Computed values

According to HSE06, an O vacancy close to the interface between SiO2 and the underlying Si3N4 (2.6 Å from interface 2 in a-SiO2, coordinated by 2 Si) (remark: one site in one model; a metastable level; this method missed its lab check; includes rebonding) has a vertical level above valence band of amorphous Si3N4 (charge +1 to 0) of 4.14 eV, a relaxation energy after the vertical transition (charge +1 to 0) of 4.02 eV and a mass-weighted displacement ΔQ between the charge states (+1/0) of 10.0 amu^½ Å.